Within DFT (r2SCAN), magnesium zinc sulfide (MgZn4S5) (Pmn2_1) is found to have a compression modulus of 76 GPa.